Within PBEsol on HSE06 geometries, the model's only O atom bonded to two Al in the amorphous Al2O3 in a stack of a-Al$_2$O$_3$ on a-In$_3$GaZn$_2$O$_8$ (remark: atoms' shifts narrowly missed their lab check; one small model of the interface) is found to have an initial-state O 1s binding-energy shift (relative to the mean line inside the amorphous Al2O3) of -0.96 eV.

Within r²SCAN, an O atom (bonded to 2 In and 2 Zn; 3.09 Å from the defect) at an O vacancy holding one H (charge -1; as H on metal; the missing O was bonded to 1 In and 3 Zn; nearest metals Zn at 1.7 Å, In at 1.8 Å, Zn at 2.2 Å, Zn at 2.5 Å and Zn at 3.5 Å) in amorphous In-Ga-Zn-O (In:Ga:Zn = 1:1:2) (remark: not checked against measurements; a learned potential made the glass; it may ionize in a larger cell; metals trap two of the electrons, and in HSE06 such forms are almost never as stable as charge +1; without the cell's charged background, about 0.2 eV higher per unit of positive charge; with the core hole its sign may differ) is found to have an initial-state O 1s binding-energy shift (relative to its element's mean in the defect-free film) of -0.25 eV and an initial-state O 1s binding-energy shift (relative to the same atom without the defect) of -0.09 eV.

Within r²SCAN, an O atom (bonded to 1 In and 3 Zn; 3.70 Å from the defect) at an O vacancy holding one H (charge -1; as H on metal; the missing O was bonded to 1 In and 3 Zn; nearest metals Zn at 1.9 Å, Zn at 2.1 Å, In at 2.3 Å, Zn at 2.4 Å and Zn at 2.8 Å) in a-In-Zn-O (cation ratio In:Zn = 1:2) (remark: not checked against measurements; a learned potential made the glass; it may ionize in a larger cell; metals trap two of the electrons, and in HSE06 such forms are almost never as stable as charge +1; without the cell's charged background, about 0.2 eV higher per unit of positive charge; with the core hole its sign may differ) is found to have an initial-state O 1s binding-energy shift (relative to its element's mean in the defect-free film) of 0.01 eV and an initial-state O 1s binding-energy shift (relative to the same atom without the defect) of -0.15 eV.

An O atom (bonded to 1 In and 2 Ga; 3.96 Å from the defect) at interstitial H (charge -1; as a hydroxyl; nearest metals Ga at 2.5 Å, Zn at 2.7 Å, In at 2.7 Å, Ga at 3.0 Å and In at 3.0 Å) in amorphous In-Ga-Zn-O (In:Ga:Zn = 1:4:1) was studied in r²SCAN (remark: not checked against measurements; a learned potential made the glass; it may ionize in a larger cell; metals trap two of the electrons, and in HSE06 such forms are almost never as stable as charge +1; includes a lasting rearrangement of the glass; without the cell's charged background, about 0.2 eV higher per unit of positive charge; with the core hole its sign may differ), where its initial-state O 1s binding-energy shift (relative to its element's mean in the defect-free film) equals -0.26 eV and its initial-state O 1s binding-energy shift (relative to the same atom without the defect) equals -0.07 eV.

Within r²SCAN, an O atom (bonded to 1 In and 2 Ga; 3.89 Å from the defect) at interstitial H (charge +1; as a hydroxyl; nearest metals Ga at 2.6 Å, Ga at 2.6 Å, Ga at 2.7 Å, Ga at 3.1 Å and In at 3.3 Å) in amorphous In-Ga oxide (In:Ga = 1:2) (remark: not checked against measurements; a learned potential made the glass; includes a lasting rearrangement of the glass; without the cell's charged background, about 0.2 eV higher per unit of positive charge; with the core hole its sign may differ) is found to have an initial-state O 1s binding-energy shift (relative to its element's mean in the defect-free film) of 0.22 eV and an initial-state O 1s binding-energy shift (relative to the same atom without the defect) of 0.00 eV.

Within r²SCAN, an O atom (bonded to 1 Ga and 3 Zn; 3.63 Å from the defect) at interstitial H (charge -1; as H on metal; nearest metals Zn at 1.7 Å, Ga at 1.8 Å, Zn at 2.6 Å, Ga at 2.7 Å and Zn at 2.7 Å) in amorphous Ga-Zn oxide (Ga:Zn = 1:1) (remark: not checked against measurements; a learned potential made the glass; usually not the lowest form at this charge; without the cell's charged background, about 0.2 eV higher per unit of positive charge; with the core hole its sign may differ) is found to have an initial-state O 1s binding-energy shift (relative to its element's mean in the defect-free film) of 0.23 eV and an initial-state O 1s binding-energy shift (relative to the same atom without the defect) of 0.02 eV.

An O atom (bonded to 2 Ga and 1 Zn; 2.99 Å from the defect) at an O vacancy holding one H (charge +1; as H on metal; the missing O was bonded to 1 In and 2 Ga; nearest metals Ga at 1.8 Å, Ga at 2.2 Å, In at 3.3 Å, In at 3.4 Å and Ga at 3.5 Å) in amorphous In-Ga-Zn-O (In:Ga:Zn = 1:2:1) was studied in r²SCAN (remark: not checked against measurements; a learned potential made the glass; without the cell's charged background, about 0.2 eV higher per unit of positive charge; with the core hole its sign may differ), where its initial-state O 1s binding-energy shift (relative to its element's mean in the defect-free film) equals 0.14 eV and its initial-state O 1s binding-energy shift (relative to the same atom without the defect) equals 0.05 eV.

Within r²SCAN, an O atom (bonded to 1 In, 1 Ga and 1 Zn; 2.60 Å from the defect) at an O vacancy holding two H (charge 0; as two H on metals; the missing O was bonded to 2 In and 2 Zn; nearest metals In at 2.0 Å, Zn at 2.0 Å, Zn at 2.2 Å, In at 2.7 Å and Ga at 3.3 Å) in non-crystalline InGaZnO$_4$ formed by cooling at 3 kelvin per picosecond (remark: not checked against measurements; a learned potential made the glass; with the core hole its sign may differ) is found to have an initial-state O 1s binding-energy shift (relative to its element's mean in the defect-free film) of -0.32 eV and an initial-state O 1s binding-energy shift (relative to the same atom without the defect) of -0.03 eV.

Within r²SCAN, an O atom (bonded to 2 In and 1 Ga; 2.66 Å from the defect) at an O vacancy holding two H (charge +2; as one H on metal and a hydroxyl; the missing O was bonded to 2 In and 2 Ga; nearest metals Ga at 1.9 Å, In at 2.2 Å, In at 2.3 Å, Ga at 3.3 Å and Ga at 3.5 Å) in a-In-Ga-O (cation ratio In:Ga = 2:1) (remark: not checked against measurements; a learned potential made the glass; without the cell's charged background, about 0.2 eV higher per unit of positive charge; with the core hole its sign may differ) is found to have an initial-state O 1s binding-energy shift (relative to its element's mean in the defect-free film) of -0.11 eV and an initial-state O 1s binding-energy shift (relative to the same atom without the defect) of 0.09 eV.

An O atom (bonded to 4 Zn; 3.70 Å from the defect) at interstitial H (charge -1; as a hydroxyl; nearest metals Zn at 2.3 Å, Zn at 2.3 Å, Zn at 2.4 Å, Zn at 2.4 Å and Zn at 2.5 Å) in amorphous Ga-Zn oxide (Ga:Zn = 1:5) was studied in r²SCAN (remark: not checked against measurements; a learned potential made the glass; it may ionize in a larger cell; metals trap two of the electrons, and in HSE06 such forms are almost never as stable as charge +1; includes a lasting rearrangement of the glass; without the cell's charged background, about 0.2 eV higher per unit of positive charge; with the core hole its sign may differ), where its initial-state O 1s binding-energy shift (relative to its element's mean in the defect-free film) equals 0.09 eV and its initial-state O 1s binding-energy shift (relative to the same atom without the defect) equals -0.24 eV.

Within r²SCAN, an O atom (bonded to 1 In and 3 Zn; 3.72 Å from the defect) at interstitial H (charge +1; as a hydroxyl; nearest metals Zn at 2.4 Å, In at 2.5 Å, Zn at 2.7 Å, In at 2.7 Å and Ga at 3.0 Å) in amorphous In-Ga-Zn-O (In:Ga:Zn = 2:1:3) (remark: not checked against measurements; a learned potential made the glass; includes a lasting rearrangement of the glass; without the cell's charged background, about 0.2 eV higher per unit of positive charge; with the core hole its sign may differ) is found to have an initial-state O 1s binding-energy shift (relative to its element's mean in the defect-free film) of 0.27 eV and an initial-state O 1s binding-energy shift (relative to the same atom without the defect) of 0.37 eV.

An O atom (bonded to 1 In and 2 Ga; to 2 In and 2 Ga without the defect; 2.35 Å from the defect) at an O vacancy (charge +2; the missing O was bonded to 1 In, 1 Ga and 1 Zn; nearest metals Ga at 2.1 Å, Zn at 2.1 Å, In at 2.2 Å, Ga at 3.1 Å and Ga at 3.3 Å) in amorphous In-Ga-Zn oxide (In:Ga:Zn = 3:2:1) was studied in r²SCAN (remark: not checked against measurements; a learned potential made the glass; without the cell's charged background, about 0.2 eV higher per unit of positive charge; with the core hole its sign may differ), where its initial-state O 1s binding-energy shift (relative to its element's mean in the defect-free film) equals 0.27 eV and its initial-state O 1s binding-energy shift (relative to the same atom without the defect) equals 0.28 eV.